Calculated properties

Within DFT-r2SCAN, Y3Ir2Sn3 [Cmcm] is found to have a N(E_F) including spin-orbit coupling of 0.49 per eV per atom.

Rb₂MgPu₃O₁₂ [P1̄, no. 2] was studied in r²SCAN+U, where its volume per atom equals 17.1 Å³/atom.

Within GW (G0W0 from r²SCAN), Y3NbO7 [P-1] is found to have a computed bandgap energy of 5.00 eV.

Mg₂Pd₃Sn [R3̄m, no. 166] was studied in DFT-r2SCAN, where its first-neighbor distance r(Pd–Sn) equals 2.60 angstrom and its first-neighbor distance r(Mg–Pd) equals 3.02 angstrom.

Within DFT-r2SCAN, Y₅Ag₄Ga [P4/mmm, no. 123] is found to have a reflection dip wavelength λ_dip of 390 nm and a R at the reflectance dip of 35 %.

Ag₃In₂GaSe₆ [C2, no. 5] was studied in r²SCAN+rVV10, where its modulus of rigidity (G) equals 13.0 GPa, its elastic modulus equals 36.1 GPa, its Poisson's coefficient ν equals 0.39, its density equals 5.72 g/cm3, its bulk modulus equals 54.8 GPa and its elastic anisotropy (universal index) equals 0.88.

RbLiPuO₃ [P2₁/m, no. 11] was studied in r²SCAN+U, where its magnitude of the Pu spin magnetic moment with spin-orbit coupling equals 3.34 μB and its total m_s (with SOC) equals 3.85 μB per formula unit.

Within DFT-r2SCAN, Ba₂Cd(OH)₆ [P2₁/c, no. 14] is found to have an E_form of -1.70 eV atom⁻¹.

YFe₂SiB [I4mm, no. 107] was studied in DFT-r2SCAN, where its volume per atom equals 13.3 Å³/atom.

Within DFT-r2SCAN, ScGa2 [Imma] is found to have a mean net atomic charge of Sc from Bader analysis of 1.45 e and a mean net atomic charge of Ga from Bader analysis of -0.72 e.

Within DFT-r2SCAN, U₃Ni₃Sb₄ [I4̄3d, no. 220] is found to have a mean U Bader volume of 21.1 Å3, a mean Ni Bader volume of 14.7 Å3 and a mean Sb Bader volume of 25.6 Å3.

Within r²SCAN+U, knebelite (MnFeSiO₄) is found to have an O 2p electron count per atom (filled states) of 5.2 and a centre of gravity of the occupied O 2p states with respect to the top of the valence band of -4.63 eV.

Within DFT-r2SCAN, Ti₂In₃ [P4/m, no. 83] is found to have a C11 of 149 GPa, a C12 of 55.0 GPa, a C13 of 59.8 GPa, a C33 of 140 GPa, a C44 of 67.2 GPa and a C66 of 48.6 GPa.

Within DFT-r2SCAN, Ti₃Pd₂Si₃ [Cmcm, no. 63] is found to have a bulk modulus B_0 of 167 GPa.

KAgIBr₆ [P1, no. 1] was studied in r²SCAN+rVV10, where its electron effective mass equals 0.57 m0.

Within DFT-r2SCAN, YTaC₂ [Pnma, no. 62] is found to have a D(E_F) of 0.24 per eV per atom.

Within DFT-r2SCAN, Ca₃ScHf₂As₆ [C2/m, no. 12] is found to have an interband ε_2 at 0.5 eV of 15, an interband ε_2 at 0.75 eV of 11, an interband ε_2 at 1 eV of 5.8, an interband ε_2 at 1.25 eV of 9.0, an interband ε_2 at 1.5 eV of 14 and an interband ε_2 at 2 eV of 13.

LaCu(SO₄)₂ [P3̄m1, no. 164] was studied in DFT-r2SCAN, where its unsigned quadrupole coupling constant (QCC) of Cu equals 1.72 MHz, its highest zero-field quadrupole resonance frequency of the Cu nuclei equals 0.859 MHz, its principal EFG component V_zz at the S site equals 0.73 ×10²¹ V/m², its (V_xx − V_yy)/V_zz at the S site equals 0.00, its unsigned quadrupole coupling constant (QCC) of S equals 1.23 MHz and its highest zero-field quadrupole resonance frequency of the S nuclei equals 0.613 MHz.

Within DFT-r2SCAN, K₂GeO₂S [C2/m, no. 12] is found to have an E_g (r2SCAN, no SOC) of 3.54 eV.

Within DFT-r2SCAN, Ca₂InSn [Fm3̄m, no. 225] is found to have a D(E_F) of 0.53 per eV per atom.

Cs₂UCl₇ [C2/c, no. 15] was studied in r²SCAN+U, where its magnetic moment per atom equals 0.10 μB/atom.

V₄AuZnC₂ [P6̄m2, no. 187] was studied in DFT-r2SCAN, where its E_form equals -0.44 eV atom⁻¹.

CoVSe4 [Cm] was studied in r²SCAN+rVV10, where its unsigned quadrupole coupling constant (QCC) of V equals 5.74 MHz and its highest zero-field quadrupole resonance frequency of the V nuclei equals 1.16 MHz.

Within DFT-r2SCAN, CoIrZnGa [F4̄3m, no. 216] is found to have a N(E_F) including spin-orbit coupling of 0.23 per eV per atom.